Computed values

| formula | space group | case | functional | remark | result |
|---|---|---|---|---|---|
| LuH$_2$Br | - | neutral vacancy on the H sublattice (10-fold site) in a sheet, 32-atom cell | r2SCAN | doubtful: the moment doesn't fit the electron count, so bands are partly filled on this k-mesh | net spin magnetisation per cell 0.778 Bohr magnetons; maximum local spin moment 0.036 Bohr magnetons |
| β′-MoO$_3$ | - | La atom occupying a Mo lattice site (site 2 of 2), 1 in 8 | WC | - | net spin magnetisation per cell 3 Bohr magnetons; maximum local spin moment 0.498 Bohr magnetons |
| tetragonal Na$_5$LaW$_4$O$_{16}$ | I4$_1$/a | Hg atom occupying a Na lattice site (6-fold site), 1 in 10 | LDA | - | net spin magnetisation per cell 0.996 Bohr magnetons; maximum local spin moment 0.385 Bohr magnetons |
| tetragonal CaBi$_2$O$_6$ | P4$_2$/mnm | neutral vacancy on the O sublattice (site 1 of 2), 36-atom cell | r2SCAN | - | net spin magnetisation per cell 0.000 Bohr magnetons; maximum local spin moment 0.000 Bohr magnetons |
| rhombohedral Zn$_3$Al$_2$Se$_6$ | R3 | Sn atom occupying an Al lattice site (site 1 of 2), 1 in 8 | HISS | - | net spin magnetisation per cell 1 Bohr magnetons; maximum local spin moment 0.165 Bohr magnetons |
| LiNbO3-type ZnSnO$_3$ | R3c | Re atom occupying a Sn lattice site, 1 in 8 | PBEsol | - | net spin magnetisation per cell 2.926 Bohr magnetons; maximum local spin moment 1.553 Bohr magnetons |
| high-temperature hexagonal BaAl$_2$O$_4$ | - | Fe atom occupying an Al lattice site, 25% Fe | r²SCAN+SOC | - | net spin magnetisation per cell 4.999 Bohr magnetons; maximum local spin moment 3.993 Bohr magnetons; magnitude of the largest atomic orbital magnetic moment 0.012 Bohr magnetons |
| monoclinic Cs$_2$BaThS$_4$ | P2/m | As atom occupying a S lattice site (next to 1 Th), 12.5% As | PBEsol | - | net spin magnetisation per cell 1 Bohr magnetons; maximum local spin moment 0.546 Bohr magnetons |
| In2Al3PAs4 | P1 | neutral As interstitial, 30-atom cell | LDA | doubtful | net spin magnetisation per cell 0.000 Bohr magnetons; maximum local spin moment 0.000 Bohr magnetons |
| rhombohedral MgHfO$_3$ | R-3 | neutral vacancy on the Hf sublattice, 40-atom cell | LDA | - | net spin magnetisation per cell 4 Bohr magnetons; maximum local spin moment 0.547 Bohr magnetons |
| orthorhombic Cd$_3$SeTe$_2$ | C222 | As atom occupying a Te lattice site (site 2 of 3), 12.5% As | r²SCAN+rVV10 | doubtful | net spin magnetisation per cell 0.222 Bohr magnetons; maximum local spin moment 0.090 Bohr magnetons |
| ilmenite-type ZnTiO3 | R-3 | Na substituting for Ti, 1 in 8 | r2SCAN | - | net spin magnetisation per cell 3 Bohr magnetons; maximum local spin moment 0.495 Bohr magnetons |